Computed values

GdIn3 in Pm-3m, #221
functional: LAK
formation energy: -0.46 eV/atom

CeMoO4Cl in Pc
functional: SCAN
lattice constant a: 9.566 Å
lattice constant b: 5.823 Å
lattice constant c: 7.841 Å
cell angle β: 90.12 degrees